DFT results

Formula & System & Method & Remark & Length of the shortest adsorbate-to-surface C-Sr bond [Å] & Length of the shortest adsorbate-to-surface In-O bond [Å] & Largest adsorption-induced change in In-C bond length [Å] \\
\hline
InMe3 adsorbed on bare tetragonal SrTiO3(001), SrO-ended & intact molecule, surface coverage 0.83 nm^-2 & r2SCAN+rVV10 & the real surface's reconstruction is left out & 2.92 & 2.14 & 0.055 \\